{"formula": "single Ru adatom on a single pseudomorphic layer of Ta on Mo(110)", "xc": "PBEsol", "remark": "not checked against measurements; the added element's arrangement is assumed", "lowest hopping diffusion barrier [eV]": 0.721}
{"formula": "wz-Al0.75Sc0.25N with a cation-site Ga concentration of 8.33%", "case": "(0001) film, -2% biaxial strain, Al32Sc12Ga4N48 SQS cell, homogeneous polarization switching via the h-BN-like structure", "xc": "r²SCAN", "Ps along c (ΔP/2) [μC cm⁻²]": 129.4}
{"formula": "gaseous Ru(MeCp)", "case": "name: (methylcyclopentadienyl)ruthenium", "xc": "r2SCAN-D4//ωB97X-D3(BJ)", "remark": "not checked against measurements", "AIE [eV]": 5.54, "vertical EA [eV]": 0.61}
{"formula": "single Mo adatom on Pb-substituted Cu(100) (Pb in 1/4 of the top layer)", "xc": "r2SCAN+rVV10", "remark": "this method missed its lab check on metal adatoms; functionals disagree on its spin; the added element's arrangement is assumed; one such structure, met by chance", "atomic adsorption energy with respect to the isolated atom, once incorporated into or reconstructing the surface [eV]": -3.823}